Simulation summary

Compound & Symmetry & System & Functional & Remark & Result \\
\hline
vanadium aluminum carbide (V$_{2}$AlC) & P6$_{3}$/mmc & substitutional Ti impurity at the vanadium site ($\mathrm{Ti_{V}}$) & DFT-r2SCAN & - & magnetic moment on the Ti atom 0 μ_B; relaxation volume ΔV$_{rel}$ 3.3 Å3; d$_{min}$(Ti-C) 2.07 angstrom \\
V_O + N near the interface of a-SiO$_{2}$ on a-InGaZnO$_{4}$ & - & a-InGaZnO$_{4}$ side of interface 1, d = 0.8 Å & DFT-HSE06 & one site in one model; shallow levels aren't counted; includes a wider rearrangement of the stack; a more oxidized form may be more stable & energetically favored charge state with the Fermi level at the top of the valence band of amorphous InGaZnO$_{4}$ 5 e \\